Simulation summary

1. hafnium tin telluride (HfSnTe4) (space group P-3m1, #164), external pressure of 2 GPa: HSE06+D3(BJ) theoretical energy gap 0.0 eV
2. K3In2Br5 (space group I4/mmm), -2.4% biaxial strain in the (100) plane: vdW-DF-cx theoretical energy gap 1.6 eV